Computed values

GW (G₀W₀@r2SCAN) predicts that cubic pyrochlore scandium pyrogermanate (start: r²SCAN) has a calculated bandgap energy of 6.44 eV.